Relaxed structures from a DFT study of the aqueous oxidation of the Si-Si bond of SiH(SiH3)2-SiH3 (a cluster model of silicon) by H2O2; 1 further explicit water

They can include metastable forms and fragments. Learned potentials proposed many of the starting structures.

The reactants' complex (14 H, 3 O and 4 Si atoms, singlet), relaxed in B3LYP-D4 in a continuum of water:
21
pbc="F F F"
Si -1.308 1.584 -1.188
Si 0.726 1.556 -0.016
Si 2.407 0.65 -1.38
Si 0.618 0.368 2.006
O -2.334 -1.254 0.656
O -2.485 -2.221 1.714
O -0.352 -2.392 -0.779
H -1.214 2.548 -2.318
H -2.429 2.004 -0.308
H -1.612 0.243 -1.747
H 1.087 2.968 0.306
H 2.026 -0.725 -1.795
H 2.598 1.474 -2.604
H 3.704 0.579 -0.654
H 1.788 0.727 2.851
H 0.658 -1.097 1.762
H -0.621 0.69 2.763
H -1.604 -1.655 0.107
H -1.962 -1.834 2.439
H -0.153 -1.856 -1.563
H 0.463 -2.357 -0.253

The products' complex (14 H, 3 O and 4 Si atoms, singlet), relaxed in B3LYP-D4 in a continuum of water:
21
pbc="F F F"
Si -2.374 -0.353 -0.97
Si -0.895 -0.502 0.85
Si 0.651 -2.259 0.635
Si -0.169 2.303 1.948
O 2.031 1.125 -0.918
O -0.061 0.948 0.993
O 1.388 -0.412 -3.139
H -1.623 -0.094 -2.225
H -3.118 -1.633 -1.109
H -3.349 0.751 -0.76
H -1.677 -0.699 2.104
H 1.686 -2.174 1.699
H 1.32 -2.228 -0.69
H -0.078 -3.549 0.77
H 0.971 3.175 1.594
H -0.1 1.91 3.375
H -1.453 2.997 1.686
H 2.816 0.776 -0.469
H 1.322 1.084 -0.245
H 1.608 0.107 -2.331
H 1.105 -1.274 -2.8

An intermediate (14 H, 3 O and 4 Si atoms, singlet), relaxed in B3LYP-D4 in a continuum of water:
21
pbc="F F F"
Si 1.083 -0.173 -2.102
Si -0.75 0.937 -1.138
Si 0.125 2.444 0.431
Si -2.37 -0.472 -0.16
O 0.12 -1.857 0.682
O -0.969 -1.054 1.252
O 2.163 -1.085 1.799
H 0.678 -1.444 -2.763
H 2.126 -0.496 -1.094
H 1.722 0.684 -3.14
H -1.352 1.755 -2.235
H 0.949 3.504 -0.216
H 0.998 1.738 1.408
H -0.953 3.125 1.201
H -2.379 -1.905 -0.577
H -3.544 -0.014 -1.042
H -2.966 -0.063 1.152
H 1.029 -1.532 1.194
H 2.26 -0.129 1.64
H 2.099 -1.181 2.765
H -0.068 -2.78 0.942
